{"formula": "Pt5Sn", "sg": "Cmmm", "xc": "r²SCAN", "calculated Eg (with SOC) [eV]": 0.00}